Task: estimate the DFT-r2SCAN result for Pd_Si at the 60° perfect dislocation in elemental silicon in No. 227 (Burgers vector 1/2⟨110⟩, line along ⟨110⟩, glide plane (111), core structure: glide set, with a 5/7 ring and its core atoms paired along the line, one defect per 15.4 Å of line) (remark: this method missed its lab check).
Answer: defect–dislocation interaction energy, attraction counted as positive, Fermi energy 0.21 eV above the valence band edge 1.90 eV and defect–dislocation interaction energy, attraction counted as positive, Fermi energy 0.34 eV above the valence band edge 1.93 eV

Q: What does DD-PBE0 on HSE06 geometries give for Y_Hf-F_O in monoclinic hafnium dioxide in No. 14 (charge +1, spin 1/2, on the O site with 3 Hf at a mean 2.08 Å, about C1 symmetry, nucleus: Hf with 7 O at 2.04 to 2.25 Å, 3.49 Å from the atom with the most spin) (remark: the isotropic part lacks core polarization)?
A: The Hf-177 isotropic HFCC is -4.32 MHz and the dipolar ¹⁷⁷Hf hyperfine coupling constant T (A∥ = a_iso + 2T) is -0.06 MHz.

Task: estimate the r2SCAN on HSE06 geometries result for Ti_Al-O_N in w-aluminium nitride (charge +1, spin 1/2, about Cs symmetry, nucleus: Al with 3 N at 1.85 to 1.88 Å and 1 O at 1.93 Å, 3.08 Å from the atom with the most spin).
Answer: ²⁷Al C_Q 14.6 MHz and N↑ − N↓ in the atom's Voronoi cell 0.003 electrons

Q: What does PBEsol ΔSCF on r2SCAN+rVV10 geometries give for an N atom (in C6H18HfN3; bonded to 2 C and Hf) of the adsorbed product of the step Hf(NMe2)3* → Hf(NMe2)2* + NMe2* (earlier: Hf(NMe2)4 dissociates at its bond to NMe2) on bare Ge(100), with buckled dimers (p(2×2)) (coverage 0.78 per nm²) (remark: not checked against measurements; the product may have lower forms; less sure, as electrons probably drifted into a level that the hole pulls down)?
A: The N 1s binding energy shift relative to N bonded to 2 C and one Hf in gas-phase TDMAH is 0.42 eV.

Task: estimate the DFT-HSE06 result for interstitial O near the interface of amorphous HfO2 on amorphous InGa3Zn2O8 (0.7 Å into the amorphous HfO2 from interface 1, bonded to 2 O at charge +2, bonded to 2 Hf + 2 Zn at charge -2) (remark: one site in one model).
Answer: net magnetic moment (spin only) in charge state +2 0.00 μ_B, d(O–O), shortest bond of the O atom, q = +2 1.402 Å and IAO charge on the oxygen atom (q = +2) -0.01 e

Task: estimate the rev-vdW-DF2 result for the reaction MoO2Br2* → MoOBr2* + O* on Mo(321) precovered with 10.8 O per nm² (1.11 nm² cell) (remark: this method missed its lab check on clean surfaces' barriers; the layer rearranges into a higher form than its reference, and a lower one may exist; the barrier may be too high, as the path starts above the reactants' lowest state; the saddle has no imaginary mode on a rigid slab; the surface itself rearranges).
Answer: forward barrier E_a,fwd, referenced to the adsorbed reactant 1.13 eV

Q: What does ωB97M-V/SMD//B3LYP-D4 give for H2F3⁻-induced Si–O bond breaking in the oxidized-SiGe model compound Si(OH)3-OGe(OH)3 in water (associative pathway, 3 additional explicit waters, etchant concentration 1 mol/L) (remark: this method missed its lab check)?
A: The ΔE_elec of the reactant complex vs. separated reactants is -77.2 kJ/mol, the relative electronic energy of TS1 (Si–F bond forming, separated reactants = 0) is -45.6 kJ/mol, the electronic energy of adduct IM1 with respect to the separated reactants is -74.0 kJ/mol, the relative electronic energy of TS2 (H transfer, separated reactants as zero) is -73.1 kJ/mol, the electronic energy change on forming the second intermediate (an adduct) from the isolated reactants is -74.7 kJ/mol and the electronic energy of TS3 (Si–O bond cleavage and H transfer) relative to separated reactants is -72.1 kJ/mol.

Task: estimate the DFT-HSE06 result for Ga on Si's site next to interstitial Cu in α-quartz SiO2 in P3221 (charge -1, spin 1/2, about C1 symmetry, nucleus: O with 2 Si at 1.60 to 1.72 Å and 1 Cu at 2.29 Å, 2.29 Å from the atom with the most spin) (remark: this charge is never the stable one).
Answer: ¹⁷O A-tensor eigenvalue of smallest magnitude -165 MHz, principal component of A(¹⁷O) with the second-largest magnitude -167 MHz, ¹⁷O HFC principal value A_ii (greatest in magnitude) -230 MHz and core contribution to the ¹⁷O Fermi contact term 14.8 MHz

Q: What does DFT-r2SCAN give for titanium disilicide in No. 70 (C54 (axis setting b < a < c), under negative hydrostatic pressure)?
A: The stored elastic energy at 0.8% mean normal strain is 3.6 meV atom⁻¹, the stored elastic energy at 2% mean normal strain is 21.5 meV atom⁻¹, the stored elastic energy at 4% mean normal strain is 80.3 meV atom⁻¹, the stored elastic energy at 6% mean normal strain is 168.6 meV atom⁻¹ and the stored elastic energy at 8% mean normal strain is 279.9 meV atom⁻¹.

Q: What does r2SCAN+rVV10 give for a short-circuited metal/ferroelectric/metal stack of wurtzite Al0.67Sc0.33N (0001) on W(110), topped by Al(111) (8 cation planes thick, ordered alloy with zigzag chains of the rarer cation, bcc W and fcc Al strained to fit the film, abrupt single-domain model, polarized away from the top interface) (remark: not checked against measurements)?
A: The bulk ⟨Δz⟩ (mean out-of-plane polar cation–anion offset) is 0.50 Å.

Task: estimate the rev-vdW-DF2//r2SCAN+rVV10 result for a neutral In atom on Si's site in clean Si(001)-2×1, with its top layer of As (2.36 nm² cell) (remark: r2SCAN+rVV10 missed its lab check; includes a rearrangement of the surface).
Answer: segregation energy to the 3rd atomic layer from the 9th, under a dimer row (negative = energetically favored) 0.26 eV

Q: What does rev-vdW-DF2 give for H abstraction from NH3* forming NH2* and H* on Ru(10-15) functionalized with 1.8 acac per nm² (1.69 nm² cell, acac: acetylacetonate) (remark: not checked against measurements)?
A: The reaction energy for separately adsorbed reactants and products is -0.32 eV.

Task: estimate the rev-vdW-DF2 result for the reaction Hf(N(CH3)2)4(NH3)* → Hf(N(CH3)2)4(NH2)* + H* on Hf/N-terminated HfN(100) (remark: this method missed its lab check; further bonds break past the saddle).
Answer: forward barrier E_a,fwd, referenced to the adsorbed reactant 1.54 eV

Q: What does HSE06 on r2SCAN geometries give for an O atom (bonded to 2 Ga and 1 Zn; 3.79 Å from the defect) at an O vacancy (charge +2; the missing O was bonded to 2 Ga and 1 Zn; nearest metals Ga at 2.0 Å, Ga at 2.4 Å, Zn at 2.7 Å, Ga at 3.5 Å and Ga at 3.7 Å) in a-GaZnO (Ga:Zn = 1:1) (remark: such values missed their lab check; a learned potential made the glass)?
A: The ¹⁷O quadrupolar coupling constant C_Q is 6.86 MHz.

Task: estimate the DFT-HSE06 result for Va_Hf-Ti_Hf in hafnon (hafnium orthosilicate) (ground-state structure at each charge state q) (remark: not checked against measurements).
Answer: change in defect formation energy at -1.5% volumetric strain under hydrostatic deformation, charge state 0 -98 meV, change in defect formation energy at +1.5% volumetric strain under hydrostatic deformation, charge state 0 17 meV, change in defect formation energy at -2% biaxial strain in the (001) plane for charge state 0 -456 meV, change in defect formation energy at +2% biaxial strain in the (001) plane for charge state 0 -109 meV, strain-induced shift in formation energy for the lowest-energy defect orientation, uniaxial stress along [100], -1% strain, q = 0 -76 meV and strain-induced shift in formation energy for the lowest-energy defect orientation, uniaxial stress along [100], +1% strain, q = 0 6 meV

Task: estimate the transition-state theory on RPBE with PBEsol's prefactor result for a single Ag adatom at a close-packed step of V(110) (remark: the same calculation in r2SCAN+rVV10 missed its lab check on barriers; only a scale, as the barrier is under 3 kT).
Answer: single-path hop rate of a step-attached adatom along the step foot at 400 °C 1.1e+11 s⁻¹

Task: estimate the HSE06-D3(BJ)//r2SCAN+rVV10 result for a neutral Sn atom on Si's site in clean As-terminated Si(001)-(2×1) (A = 2.36 nm² per surface cell) (remark: r2SCAN+rVV10 missed its lab check; includes a rearrangement of the surface).
Answer: segregation energy to the 3rd atomic layer from the 9th, under a dimer row (negative = energetically favored) 0.34 eV

Task: estimate the PBEsol on HSE06 geometries result for Zn_In-Hf_In in cubic indium sesquioxide (charge +1, spin 1/2, on the In site with 6 O at a mean 2.19 Å and the In site with 6 O at a mean 2.19 Å, about C1 symmetry, nucleus: O with 1 Zn at 2.06 Å and 3 In at 2.24 to 2.34 Å, 2.6 Å from the atom with the most spin) (remark: a lower, rearranged state exists).
Answer: isotropic part of the ¹⁷O hyperfine tensor -26.2 MHz, ¹⁷O dipolar hyperfine coupling T (A∥ = a_iso + 2T) -42.9 MHz, oxygen-17 quadrupole coupling constant (QCC) -5.18 MHz and N↑ − N↓ in the atom's Voronoi cell 0.281 electrons

Task: estimate the ωB97M-V/SMD//B3LYP-D4 with no outer waters result for [Ge(C2H3NO2)(OH)4]²⁻(aq) (octahedral, singlet, ligand bound by 1 O on N and 1 carbonyl O; ligand, in any protonation state: acetohydroxamate).
Answer: Wiberg bond order from Ge to the ligand's O on N 0.53, Wiberg bond order from Ge to the ligand's carbonyl O 0.42, lowest Ge–OH WBI 0.55 and maximum germanium–hydroxide bond order (Wiberg) 0.59

Task: estimate the TASK result for a regular C-C bond with added H and OH near the interface of SiO2 on the polar faces of 4H-SiC (model 4) (1.1 Å from the SiO2/4H-SiC(0001) Si-face interface (interface 1), on the 4H-SiC side) (remark: one site in one model; a lower structure may be missing; the passivant doesn't stay bonded at the defect; the defect moves or rebonds away from this site; its depth differs with its charge; the same calculation in HSE06 missed its lab check).
Answer: trap energy E_T − E_V for the 0/-1 transition, with E_V of 4H-SiC 1.28 eV and trap energy E_T − E_V for the -1/-2 transition, with E_V of 4H-SiC 2.40 eV

Task: estimate the DD-RSH-CAM result for Y_Si in GeSi3 in No. 115 (ordered alloy, Wyckoff position 2g with 2 Si and 2 Ge neighbors at an average distance of 2.38 Å) (remark: a charge may not be stable; unreliable, as a larger cell changes the relaxation energy greatly; this method missed its lab check on levels).
Answer: relaxation energy E_rel (electron capture, initial charge 0) 0.60 eV

Task: estimate the optB88-vdW//rev-vdW-DF2 result for AlH3Br(ads) → AlH3(ads) + Br(ads) on Al-terminated D023-ZrAl3(110) (remark: this method puts whole depositions too far uphill).
Answer: reaction energy for separately adsorbed reactants and products -0.37 eV

Task: estimate the TASK result for H_i close to the Si(001)–SiO2 boundary (depth of 0.4 Å in amorphous SiO2 from interface 1, 1 O neighbor(s) in charge state +1, 1 Si neighbor(s) in charge state -1) (remark: one site in one model; a metastable level in HSE06; its rebonding leaves an atom further out short of a bond; the same calculation in HSE06 missed its lab check).
Answer: trap energy E_T − E_V for the +1/0 transition, referenced to the Si valence band 0.50 eV and trap energy E_T − E_V for the 0/-1 transition, referenced to the Si valence band 0.58 eV

Q: What does rev-vdW-DF2 give for the reaction Al(CH3)3* + NiCl2* → Al(CH3)3Cl* + NiCl* on Al-terminated Ni2Al3(10-11) (remark: this method missed its lab check; further bonds break past the saddle)?
A: The activation barrier with respect to the separately adsorbed reactants is 0.67 eV.